Simulation summary

When Cr2PaNpO8 (C2, #5) is calculated with r²SCAN+U, the magnetic moment per atom is 0.17 Bohr magnetons per atom. When ScNi8 (I4/mmm, #139) is calculated with DFT-r2SCAN, the magnetic moment per atom is 0.45 Bohr magnetons per atom. When BaVTeO6 (P-31c, #163) is calculated with DFT-r2SCAN, the magnetic moment per atom is 0.00 Bohr magnetons per atom. We ran DFT-r2SCAN on CePuMg2Hg4 (R-3m, #166) and found that its magnetic moment per atom is 0.00 Bohr magnetons per atom. We ran r²SCAN+rVV10 on CuAl2Br8 (C2/m, #12) and found that its magnetic moment per atom is 0.00 Bohr magnetons per atom. We ran DFT-r2SCAN on ZrTaZn4 (F-43m, #216) and found that its magnetic moment per atom is 0.00 Bohr magnetons per atom. We ran r²SCAN+U on BiCoPaO5 (C2/c, #15) and found that its magnetic moment per atom is 0.00 Bohr magnetons per atom. We ran DFT-r2SCAN on Ti2Pd2Sn (R-3m, #166) and found that its magnetic moment per atom is 0.42 Bohr magnetons per atom. When Cr3MnAl2 (P4mm) is calculated with DFT-r2SCAN, the magnetic moment per atom is 0.11 Bohr magnetons per atom. When CeNiAs (P-6m2) is calculated with DFT-r2SCAN, the magnetic moment per atom is 0.34 Bohr magnetons per atom. We ran r²SCAN+rVV10 on RbAgInBr6 (C2, #5) and found that its magnetic moment per atom is 0.00 Bohr magnetons per atom. When BaMg2IrGe (P4/mmm, #123) is calculated with DFT-r2SCAN, the magnetic moment per atom is 0.10 Bohr magnetons per atom. When ScZrAl2 (Cmmm, #65) is calculated with DFT-r2SCAN, the magnetic moment per atom is 0.00 Bohr magnetons per atom. We ran DFT-r2SCAN on VMoRh3 (C2/c, #15) and found that its magnetic moment per atom is 0.00 Bohr magnetons per atom. When V4WPt5 (P4/mmm, #123) is calculated with DFT-r2SCAN, the magnetic moment per atom is 0.00 Bohr magnetons per atom. When Sr2ZnTaO6 (C2/m, #12) is calculated with DFT-r2SCAN, the magnetic moment per atom is 0.10 Bohr magnetons per atom.